Simulation summary

PBEsol run on In4Al2As3Sb3 [P3m1], on the lattice of In4Ga2As3Sb3 finished: lowest zone-center optical phonon frequency (negative if imaginary) = 24.50 1/cm
PBEsol run on Ca4LaY3Zn4 [Cm] (remark: doubtful: it relaxed to a cell whose proportions differ from the given one's by over 8%) finished: formation energy from the elements = -0.15 eV per atom
HSE06 run on Ir2PtNiAl2 [P4mm] finished: incompressibility = 245 GPa
LDA run on lithium niobite (LiNbO2), -1% uniaxial strain along [11-20] finished: calculated energy gap = 1.56 eV
PBEsol run on Mg6ZnO7 [R-3m] finished: static k value = 11.6
WC run on Ag2MgI4 [P-42m] finished: formation energy from the elements = -0.70 eV per atom
PBEsol run on Cs2NiF5 [P4/mmm] finished: incompressibility = 26 GPa
BEEF-vdW run on NiAg2 [I4/mmm] finished: lowest zone-center optical phonon frequency (negative if imaginary) = 97.43 1/cm